Computed values

monoclinic NHS2O4Cl2 (space group P2_1/c, monoclinic) | HSE06 hybrid DFT | calculated Eg^dir: 6.03 eV | calculated band gap with SOC: 5.95 eV
tetragonal SrCuAgSi2 (space group I-4m2, tetragonal) | r2SCAN meta-GGA | Re(ε) at 633 nm: 1.4 | optical dielectric constant (imaginary part, 633 nm): 7.5
monoclinic Rb3PaPu2Te6 (space group C2/m, monoclinic) | r2SCAN+rVV10 | net magnetic moment μ: 1.00 μ_B/atom
TiFeSi (space group Amm2) | r2SCAN meta-GGA | reflectivity at 450 nm: 50 % | reflectivity at 550 nm: 52 % | reflectivity at 633 nm: 54 % | reflectivity at 650 nm: 54 %
monoclinic Na4PbSi2Se6 (space group C2, monoclinic) | r2SCAN+rVV10 shifted to the HSE06 gap | long-wavelength index of refraction: 2.44 | optical dielectric constant: 5.93 | real refractive index (589 nm): 2.62 | birefringence in the long-wavelength limit: 0.140 | Δn(589 nm): 0.165 | Vd: 9.5
monoclinic Y2ScZrAs4 (space group P2/m, monoclinic) | r2SCAN meta-GGA | Zr quadrupolar coupling magnitude: 4.57 MHz | max. NQR freq. (Zr): 1.34 MHz
monoclinic Ca4BiAsBr2 (space group P2/m, monoclinic) | r2SCAN+rVV10 | electron effective mass for density of states calculations: 0.46 m_0 | effective density of states at the conduction band edge at room temperature: 7.7e+18 cm^-3 | spacing of the two lowest CBs: 0.00 eV | hole eff. mass: 0.65 m_0 | hole DOS mass mdh: 1.3 m_0 | Nv at room temperature: 3.6e+19 cm^-3
trigonal TaGeSi (space group P3_212, trigonal) | r2SCAN meta-GGA | Re(ε) at 633 nm: 23 | optical dielectric constant (imaginary part, 633 nm): 19